First-principles data

According to PBEsol on r²SCAN+rVV10 geometries, TiO2 anatase ((112) film at 0% biaxial strain, space group I41/amd, the ideal anatase cell's axes a ≤ b) (remark: not checked against measurements) has a mean Born effective charge of Ti along a of 6.56 e, a mean Born effective charge of Ti along b of 6.56 e, a mean Born effective charge of Ti along c of 5.73 e, a mean Born effective charge of O along a of -3.28 e, a mean Born effective charge of O along b of -3.28 e and a mean Born effective charge of O along c of -2.87 e. At the PBEsol on r²SCAN+rVV10 geometries level, Ta/N co-substituted anatase TiO2 with 1 Ta on the Ti sublattice and 1 N on the O sublattice per 16 f.u. (lowest arrangement found, stress-free, space group Pm, the ideal anatase cell's axes a ≤ b) (remark: not checked against measurements) shows a mean Born effective charge of Ti along a of 6.49 e, a mean Born effective charge of Ti along b of 6.53 e, a mean Born effective charge of Ti along c of 5.72 e, a mean Born effective charge of Ta along a of 7.06 e, a mean Born effective charge of Ta along b of 8.39 e and a mean Born effective charge of Ta along c of 6.34 e. At the PBEsol on r²SCAN+rVV10 geometries level, rutile TiO2 ((110) film clamped to the lattice of RhO2, space group Cmm2, the ideal rutile cell's axes a ≤ b) (remark: not checked against measurements) shows a mean Born effective charge of Ti along a of 6.42 e, a mean Born effective charge of Ti along b of 6.42 e, a mean Born effective charge of Ti along c of 6.93 e, a mean Born effective charge of O along a of -3.21 e, a mean Born effective charge of O along b of -3.21 e and a mean Born effective charge of O along c of -3.47 e. According to PBEsol on r²SCAN+rVV10 geometries, perovskite SrTiO3 with 4 Ba for Sr in 8 formula units (one quasi-random cell, (001) film at -1% biaxial strain, space group P42mc, pseudocubic axes a ≤ b) (remark: not checked against measurements; for one orientation of the dopants) has a mean Born effective charge of Ti along a of 7.13 e, a mean Born effective charge of Ti along b of 7.13 e, a mean Born effective charge of Ti along c of 5.95 e, a mean Born effective charge of O along a of -3.26 e, a mean Born effective charge of O along b of -3.26 e and a mean Born effective charge of O along c of -2.89 e.